{"formula": "ZrTi₄Rh", "sg": "C2/m", "xc": "r2SCAN meta-GGA", "remark": "metallic, and in good metals electrons carry most of the heat", "B/G": 2.20, "longitudinal sound velocity vL [km/s]": 5.75, "shear wave velocity [km/s]": 3.06, "Debye-averaged speed of sound [km/s]": 3.42, "Debye temperature [K]": 393, "minimum phonon thermal conductivity [W/(m K)]": 0.99}
{"formula": "Sb₃O₂S₂", "sg": "C2/m", "xc": "r2SCAN+rVV10", "average interband ε₂ between 800 and 2500 nm": 4.3}
{"formula": "LaYIrPd", "sg": "F-43m", "xc": "r2SCAN meta-GGA", "N(EF) with SOC [per eV per atom]": 0.57}
{"formula": "Hf2CoRhAs2", "sg": "Pm", "xc": "r2SCAN meta-GGA", "computed energy band gap [eV]": 1.1}
{"formula": "Ba3Pb2(BO3)3Br", "sg": "C2221", "xc": "r2SCAN meta-GGA", "stiffness matrix element C44 [GPa]": 26.1, "stiffness matrix element C55 [GPa]": 29.5, "stiffness matrix element C66 [GPa]": 23.4}
{"formula": "La₂CoGa", "sg": "Cmcm", "xc": "r2SCAN meta-GGA", "L* value": 79, "CIELAB a*": 1, "yellowness (b*)": 1, "CIELAB chroma C*": 1}
{"formula": "K₄NaNp₃O₈", "sg": "R-3m", "xc": "r2SCAN+U", "O 2p PDOS per atom integrated over occupied states": 4.9, "oxygen 2p band centre (filled states only, Fermi level at zero) [eV]": -4.47}
{"formula": "Cr₂Ti₅O₁₃", "sg": "P-1", "xc": "r2SCAN+U shifted to the HSE06 gap", "RI at 589 nm (vibration direction 20° from b)": 2.40, "refractive index at 589 nm at 42° to the c axis": 2.48, "refractive index at 589 nm at 48° to the c axis": 2.56}
{"formula": "Mo₄Mn₂Zn₃C₃", "sg": "C2/c", "xc": "r2SCAN meta-GGA", "C 2p PDOS per atom integrated over occupied states": 3.2, "carbon 2p band centre (filled states only, Fermi level at zero) [eV]": -5.46}
{"formula": "AgInTe2", "sg": "I-42d", "xc": "r2SCAN+rVV10", "band center ε_5s − E_VBM of occupied Te states [eV]": -11.25, "Te 5p PDOS per atom integrated over occupied states": 4.5, "band center ε_5p − E_VBM of occupied Te states [eV]": -2.65}
{"formula": "CrSiPO", "sg": "P4/nmm", "xc": "r2SCAN meta-GGA", "Vzz(P) [×10²¹ V/m²]": -4.83, "EFG asymmetry parameter η at the P site": 0.12, "Vzz(O) [×10²¹ V/m²]": -4.87, "EFG asymmetry parameter η at the O site": 0.05, "O quadrupolar coupling magnitude [MHz]": 3.01, "max. NQR freq. (O) [MHz]": 0.904}
{"formula": "Tl₂YNpSe₄", "sg": "P2/m", "xc": "r2SCAN+rVV10 shifted to the HSE06 gap", "long-wavelength refractive index": 2.74, "electronic contribution to the dielectric constant": 7.51, "n at 589 nm": 2.89, "birefringence in the long-wavelength limit": 0.110, "birefringence value (Δn) at λ = 589 nm": 0.429, "direct absorption onset at α = 1 μm⁻¹ [eV]": 1.84}